DFT results

CdTe (#216) (isotropic in-plane tensile strain, (111) orientation, out-of-plane lattice spacing optimized) was studied in PBEsol, where its mean in-plane true stress (at 0.8% biaxial strain) equals 0.57 GPa, its mean in-plane true stress (at 2% biaxial strain) equals 1.39 GPa, its mean in-plane true stress (at 4% biaxial strain) equals 2.64 GPa, its mean in-plane true stress (at 6% biaxial strain) equals 3.74 GPa, its mean in-plane true stress (at 8% biaxial strain) equals 4.66 GPa and its mean in-plane true stress (at 10% biaxial strain) equals 5.39 GPa.

Ru (#225) (isotropic in-plane tensile strain, (111) orientation, out-of-plane lattice spacing optimized) was studied in PBEsol (remark: past the first instability in r2SCAN), where its mean in-plane true stress (at 15% biaxial strain) equals 45.3 GPa and its mean in-plane true stress (at 16% biaxial strain) equals 43.9 GPa.

PtAl2 (#225) (cubic fluorite phase, isotropic in-plane tensile strain in (100), stress-free along the normal) was studied in PBEsol (remark: past the first instability in r2SCAN), where its mean in-plane true stress (at 12% biaxial strain) equals 18.0 GPa, its mean in-plane true stress (at 14% biaxial strain) equals 19.7 GPa, its mean in-plane true stress (at 16% biaxial strain) equals 21.1 GPa, its mean in-plane true stress (at 18% biaxial strain) equals 22.3 GPa, its mean in-plane true stress (at 20% biaxial strain) equals 23.1 GPa and its mean in-plane true stress (at 22% biaxial strain) equals 23.5 GPa.

Within PBEsol, TiAl (#123) (L1_0 phase under (001) equibiaxial tension with the out-of-plane stress relaxed) is found to have a mean in-plane true stress (at 0.8% biaxial strain) of 1.34 GPa, a mean in-plane true stress (at 2% biaxial strain) of 3.06 GPa, a mean in-plane true stress (at 4% biaxial strain) of 5.48 GPa and a mean in-plane true stress (at 6% biaxial strain) of 7.51 GPa.